Computed values

## glassy InGaZnO4, In atom (bonded to 6 O; to 5 O without the defect; 3.87 Å from the defect) at an O vacancy (charge +2; the missing O was bonded to 1 In, 2 Ga and 1 Zn; nearest metals In at 2.3 Å, Zn at 2.3 Å, Ga at 2.4 Å, Ga at 2.7 Å and Ga at 2.9 Å)
HSE06 on r²SCAN geometries results
remark: such values missed their lab check, which had only other elements; a learned potential made the glass; includes a lasting rearrangement of the glass
QCC C_Q for In-115: -199 MHz